Simulation summary

| Formula | Symmetry | Functional | Result |
|---|---|---|---|
| (010) monoclinic FeNiSi$_2$ surface | #4 | DFT-r2SCAN | surface energy 1.80 J/m² |
| monoclinic KNb$_8$O$_{14}$ | #10 | DFT-r2SCAN | density 5.44 g/cm³; energy above competing phases 66 meV/atom; cohesive energy 6.61 eV/atom; states at Fermi level 0.11 per eV per atom |
| trigonal Cs$_3$CaSn$_2$Br$_9$ | #165 | r2SCAN+rVV10 | volume 37.6 Å³ per atom |
| (210) monoclinic FeRuIrGe surface | #11 | DFT-r2SCAN | work function 4.92 eV |
| pyrochlore Hg$_2$Sb$_2$O$_7$ | - | DFT-r2SCAN | shear modulus 81 GPa; Young's modulus 211 GPa |
| CsInC4 | P6/mmm | DFT-r2SCAN | bulk modulus 59 GPa |
| monoclinic Hf$_5$Zr$_2$N$_2$ | #12 | DFT-r2SCAN | formation energy -0.84 eV per atom |
| rhombohedral Ti$_3$Ru$_4$Sb$_2$ | #160 | DFT-r2SCAN | volume 16.3 Å³ per atom |
| WNi12Ge3 | Im-3m | DFT-PBEsol | formation energy -0.27 eV per atom |
| rhombohedral Li$_2$ZnTi$_{21}$Se$_{42}$I | #146 | r2SCAN+rVV10 | magnetic moment 0.00 μB per atom |
| hexagonal MgZr$_3$Sn$_3$O$_{13}$ | #173 | DFT-r2SCAN | hole self-trapping energy 0.79 eV; depth of the self-trapped hole's level 2.03 eV |
| cubic Li$_2$ZnNi$_3$O$_8$ | #198 | DFT-r2SCAN | volume 9.2 Å³ per atom |